Calculated properties

1. tetragonal Be2F8Zr (P-42m): r²SCAN E_f -3.7 eV atom⁻¹
2. cubic PbPtSe (P213): r²SCAN E_f -0.5 eV atom⁻¹
3. rhombohedral F6Na3Tl (R3): r²SCAN+rVV10 E_f -2.6 eV atom⁻¹
4. monoclinic Tl2Se3 (dithallium triselenide) (C2/c): r²SCAN+rVV10 E_f -0.3 eV atom⁻¹
5. tetragonal NaN3 (sodium azide) (I4/mcm): r²SCAN E_f -0.1 eV atom⁻¹; vs expt.: NaN3 (R-3m): formation enthalpy = 0.05625 eV/atom (298 K)
6. rocksalt palladium monohydride: PBEsol E_f -0.2 eV atom⁻¹
7. monoclinic Te4V3 (C2/m): r²SCAN+rVV10 E_f -0.6 eV atom⁻¹
8. orthorhombic CdF7RbZr (Cmcm): r²SCAN E_f -3.4 eV atom⁻¹